SrZnO2 (R-3m), N-on-O substitution (N_{O}), 1 in 14
functional: GGA-PBEsol
remark: doubtful: two programs disagree under PBEsol
maximum local spin moment: 0.278 Bohr magnetons

(001) LaCrF6 surface (Fm-3m), 4.2 Å film
functional: HSE06
maximum local spin moment: 2.495 Bohr magnetons

(100) LiSr2RuO6 surface (I4/m), 10.9 Å film
functional: HSE06
maximum local spin moment: 1.171 Bohr magnetons

(010) MnSbS2Cl surface (Pnma), 3.8 Å film
functional: r2SCAN+rVV10
remark: not the ground state
maximum local spin moment: 4.388 Bohr magnetons

Zn2MnPN4 (Fmm2)
functional: r²SCAN
maximum local spin moment: 3.469 Bohr magnetons

FeCl4 (Cmmm)
functional: r2SCAN+rVV10
maximum local spin moment: 3.334 Bohr magnetons

(010) CaMnF6 surface (C2/m), 5.7 Å film
functional: GGA-PBEsol
remark: doubtful: the result may have an error that comes from the set-up or the analysis
maximum local spin moment: 2.388 Bohr magnetons

(001) Na2Li2IrO4 surface (C2/m), 18.0 Å film
functional: r2SCAN+rVV10
maximum local spin moment: 0.542 Bohr magnetons

V2Pt9Au (P4/mmm), Ni-on-Pt substitution (Ni_{Pt}) (site 4 of 4), 1 in 18
functional: r2SCAN+rVV10
maximum local spin moment: 1.365 Bohr magnetons

Al4B3P3As4 (R3m), neutral P vacancy (site 1 of 3), 56-atom cell
functional: r2SCAN+D4
maximum local spin moment: 0.094 Bohr magnetons

(100) BaMnAs2O8 surface (C2/m), 12.1 Å film
functional: r2SCAN+rVV10
remark: not the ground state
maximum local spin moment: 2.588 Bohr magnetons

(100) CaMnFeSi2 surface (I-4m2), 3.8 Å film
functional: HISS
maximum local spin moment: 4.154 Bohr magnetons